{"formula": "low-density amorphous InGaZnO4 (5.53 g/cm³)", "case": "O atom (neighbours Zn at 2.02 Å (which has 3 O), In at 2.14 Å (5 O), In at 2.26 Å (5 O), In at 2.30 Å (6 O); 2.39 Å from the defect) at an O vacancy holding one H (charge +1; as H on metal; the missing O was bonded to 1 In and 2 Zn; nearest metals Zn at 1.5 Å, Zn at 1.6 Å, In at 2.5 Å, Ga at 2.9 Å and Zn at 3.4 Å)", "xc": "HSE06 on r2SCAN geometries", "remark": "such values missed their lab check; a learned potential made the glass; the sign means little, as η is near 1", "quadrupole coupling C_Q of ¹⁷O [MHz]": 1.99, "field-gradient asymmetry η": 0.96}
{"formula": "amorphous In2O3", "case": "O atom (bonded to 4 In; 2.71 Å from the defect) at an O vacancy (charge 0; the missing O was bonded to 4 In; nearest metals In at 1.6 Å, In at 1.8 Å, In at 2.4 Å, In at 2.5 Å and In at 3.7 Å)", "xc": "LAK on r2SCAN geometries", "remark": "such values missed their lab check; a learned potential made the glass", "quadrupole coupling C_Q of ¹⁷O [MHz]": 2.72}
{"formula": "amorphous phase of In-Ga-Zn-O with 3:1:2 cation stoichiometry", "case": "O atom (bonded to 3 In; 3.44 Å from the defect) at an O vacancy holding two H (charge +2; as one H on metal and a hydroxyl; the missing O was bonded to 2 In and 1 Ga; nearest metals In at 2.1 Å, In at 2.4 Å, Ga at 2.4 Å, Ga at 3.2 Å and Zn at 3.5 Å)", "xc": "LAK on r2SCAN geometries", "remark": "such values missed their lab check; a learned potential made the glass", "quadrupole coupling C_Q of ¹⁷O [MHz]": 4.42}
{"formula": "amorphous phase of In-Ga-Zn-O with 1:3:2 cation stoichiometry", "case": "O atom (bonded to 2 Ga and 1 Zn; 2.66 Å from the defect) at an O vacancy holding one H (charge +1; as H on metal; the missing O was bonded to 2 In, 1 Ga and 1 Zn; nearest metals In at 2.1 Å, In at 2.2 Å, Ga at 2.2 Å, Zn at 2.6 Å and Zn at 3.6 Å)", "xc": "DFT (r2SCAN)", "remark": "such values missed their lab check; a learned potential made the glass", "quadrupole coupling C_Q of ¹⁷O [MHz]": -2.98, "field-gradient asymmetry η": 0.57}
{"formula": "amorphous phase of In-Ga-Zn-O with 2:2:1 cation stoichiometry", "case": "O atom (bonded to 3 In and 1 Zn; 3.20 Å from the defect) at interstitial H (charge -1; as H on metal; nearest metals Zn at 1.6 Å, In at 2.0 Å, In at 3.3 Å, Ga at 3.4 Å and In at 3.6 Å)", "xc": "HSE06 on r2SCAN geometries", "remark": "such values missed their lab check; a learned potential made the glass; usually not the lowest form at this charge; includes a lasting rearrangement of the glass", "quadrupole coupling C_Q of ¹⁷O [MHz]": -1.64}
{"formula": "amorphous phase of In-Ga-Zn-O with 2:1:1 cation stoichiometry", "case": "O atom (bonded to 3 In and 1 Zn; 3.13 Å from the defect) at interstitial H (charge -1; as H on metal; nearest metals Zn at 1.7 Å, In at 2.0 Å, Ga at 2.7 Å, In at 3.2 Å and In at 3.3 Å)", "xc": "DFT (r2SCAN)", "remark": "such values missed their lab check; a learned potential made the glass; usually not the lowest form at this charge", "quadrupole coupling C_Q of ¹⁷O [MHz]": 1.77, "field-gradient asymmetry η": 0.80}